First-principles data

WMoO6 (space group Pmn21), sheet, 2 layers / rVV10 / mean distance to the nearest neighbour: 1.791 Å / height between the outermost atoms: 13.60 Å / mean spacing of the layers: 7.165 Å
thortveitite-type indium pyrosilicate(110) slab, film 15.7 angstroms in thickness / PBE / mean distance to the nearest neighbour: 1.735 Å / distance between the film's outermost nuclei: 14.87 Å / shortest distance between two atoms: 1.623 Å
Ag (space group Fm-3m), (111) surface, 9.4 Å film / PBEsol / mean distance to the nearest neighbour: 2.847 Å / distance between the film's outermost nuclei: 6.971 Å / shortest distance between two atoms: 2.847 Å
Al4W(110) slab (space group I4/m), film 4.6 angstroms in thickness / PBE / mean distance to the nearest neighbour: 2.662 Å / distance between the film's outermost nuclei: 3.554 Å / shortest distance between two atoms: 2.652 Å
ordered InSe0.5S0.5 (space group R3m), 2D form, 4L / PBE+D3(BJ) / mean distance to the nearest neighbour: 2.598 Å / height between the outermost atoms: 29.81 Å / mean spacing of the layers: 8.179 Å
FeCoNi (space group P3m1), (11-20) surface, 4.9 Å film / PBEsol / mean distance to the nearest neighbour: 2.367 Å / distance between the film's outermost nuclei: 3.672 Å / shortest distance between two atoms: 2.342 Å
Cs2O (space group R-3m), (11-20) surface, 10.7 Å film / PBE / mean distance to the nearest neighbour: 2.700 Å / distance between the film's outermost nuclei: 8.830 Å / shortest distance between two atoms: 2.577 Å
ordered FeSe0.5Te0.5(11-20) slab (space group P-6m2), film 3.9 angstroms in thickness / PBEsol / mean distance to the nearest neighbour: 2.396 Å / distance between the film's outermost nuclei: 2.912 Å / shortest distance between two atoms: 2.347 Å
PdSeS(010) slab (space group Pca2_1), film 17.1 angstroms in thickness / PBEsol / mean distance to the nearest neighbour: 2.269 Å / distance between the film's outermost nuclei: 15.99 Å / shortest distance between two atoms: 2.235 Å
WMo5 (space group C2/m), (100) surface, 7.7 Å film / r2SCAN / mean distance to the nearest neighbour: 2.583 Å / distance between the film's outermost nuclei: 6.125 Å / shortest distance between two atoms: 2.538 Å
ordered Ta0.5Nb0.5C(110) slab (space group P4/mmm), film 4.4 angstroms in thickness / LDA / mean distance to the nearest neighbour: 2.119 Å / distance between the film's outermost nuclei: 2.243 Å / shortest distance between two atoms: 2.103 Å
L12 PtFe3(111) slab (space group Pm-3m), film 6.5 angstroms in thickness / PBE / mean distance to the nearest neighbour: 2.620 Å / distance between the film's outermost nuclei: 4.342 Å / shortest distance between two atoms: 2.605 Å
ordered Hf0.5Ti0.5N(110) slab (space group P4/mmm), film 8.7 angstroms in thickness / LDA / mean distance to the nearest neighbour: 2.074 Å / distance between the film's outermost nuclei: 6.626 Å / shortest distance between two atoms: 1.949 Å
ordered In0.5Ga0.5Se (space group P-3m1), 2D form, 2L / PBE+D3(BJ) / mean distance to the nearest neighbour: 2.572 Å / height between the outermost atoms: 13.34 Å / mean spacing of the layers: 8.214 Å
carborundum(10-10) slab (space group P6_3/mmc), film 5.0 angstroms in thickness / PBE / mean distance to the nearest neighbour: 1.983 Å / distance between the film's outermost nuclei: 3.911 Å / shortest distance between two atoms: 1.971 Å
Si2CGe(11-20) slab (space group R3m), film 10.0 angstroms in thickness / PBEsol / mean distance to the nearest neighbour: 2.020 Å / distance between the film's outermost nuclei: 10.22 Å / shortest distance between two atoms: 1.833 Å